With r²SCAN, we obtain for Ca2(Se2O5)(SeO3) in P-1 a VB1–VB2 splitting of 0.01 eV.
With r²SCAN, we obtain for Ta4Nb4Mo3 in C2/m a C11 of 280 GPa, a C12 of 173 GPa, a C13 of 182 GPa, a C22 of 269 GPa, a C23 of 181 GPa and a C33 of 244 GPa.
With r²SCAN, we obtain for Ca2InGaN2 in P4mm a bulk modulus B0 of 80 GPa.
Calculations on IrSr in R-3m, no. 166 with r2SCAN+rVV10 yield a theoretical density of 7.07 g/cm3.